First-principles data

| Compound | Symmetry | System | Functional | Surface energy per unit area [J/m²] |
|---|---|---|---|---|
| Mn2Fe5Co | I4mm | (100) surface, 7.9 Å film | MEAM (force field) | 2.04 |